With SevenNet-l3i5 (machine-learned potential), we obtain for FeCoPt5 in R3m (+0.5% uniaxial strain along [0001]) a total energy per atom referenced to zero strain of 0.193 meV atom⁻¹ and an axial stress under uniaxial loading (tensile positive) of 0.882 GPa.

With DFT (r2SCAN), we obtain for stannite Cu2ZnGeTe4 (-0.5% equibiaxial strain in (110)) a total energy per atom referenced to zero strain of 0.495 meV atom⁻¹ and an average in-plane stress (tensile positive) of -0.534 GPa.

With DFT (r2SCAN), we obtain for PdInF6 in P-1, triclinic (-2.4% axial strain in the [100] direction) a total energy per atom referenced to zero strain of 1.180 meV atom⁻¹ and an axial stress under uniaxial loading (tensile positive) of -0.675 GPa.

With rev-vdW-DF2, we obtain for N2O in Pnma (+3.38% shear strain between [001] and [100]) a total energy per atom referenced to zero strain of 0.224 meV atom⁻¹ and a shearing stress of 0.133 GPa.

With rev-vdW-DF2, we obtain for Ba2BiTaO6 in C2/m, monoclinic (-1% axial strain in the [100] direction) a total energy per atom referenced to zero strain of 0.867 meV atom⁻¹ and an axial stress under uniaxial loading (tensile positive) of -1.694 GPa.

With PET-OMAD-S (machine-learned potential), we obtain for Y4Au3Zn in P4/mmm, tetragonal ((001) plane strained biaxially by -3%, remaining dimensions unchanged) a total energy per atom referenced to zero strain of 23.92 meV atom⁻¹ and an average in-plane stress (tensile positive) of -6.109 GPa.

With rev-vdW-DF2, we obtain for Bi4SSeTe4 in R3m, rhombohedral (+2% axial strain in the [11-20] direction) a total energy per atom referenced to zero strain of 1.989 meV atom⁻¹ and an axial stress under uniaxial loading (tensile positive) of 0.992 GPa.

With SevenNet-0 (machine-learned potential), we obtain for trimagnesium diphosphide (Mg3P2) in C2/m, monoclinic (-0.8% equibiaxial strain in (001)) a total energy per atom referenced to zero strain of 0.932 meV atom⁻¹ and an average in-plane stress (tensile positive) of -0.932 GPa.

With PET-OMat-S (machine-learned potential), we obtain for Y2Pt6Al in C2/m, monoclinic (-0.75% equibiaxial strain in (001)) a total energy per atom referenced to zero strain of 1.713 meV atom⁻¹ and an average in-plane stress (tensile positive) of -2.043 GPa.

Calculations on RuInO4 in P21/c (+3% biaxial strain in the (001) plane) with DFT (r2SCAN) (remark: doubtful) yield a total energy per atom referenced to zero strain of 15.67 meV atom⁻¹.

With MACE-MPA-0 (machine-learned potential), we obtain for Pd2Pt7AuAg in Cm (+1% biaxial strain in the (010) plane, other dimensions held) a total energy per atom referenced to zero strain of 3.894 meV atom⁻¹ and an average in-plane stress (tensile positive) of 3.821 GPa.

Calculations on ScNb3C2P2 in P3m1 (+1% uniaxial strain along [1-100], other dimensions held) with PET-OMAD-S (machine-learned potential) yield a total energy per atom referenced to zero strain of 1.286 meV atom⁻¹ and an axial stress under uniaxial loading (tensile positive) of 3.033 GPa.